Calculated properties

BeHgS₂ [P4̄m2], -2.25% axial strain along [001] at fixed cross-section by r²SCAN => computed band gap 1.59 eV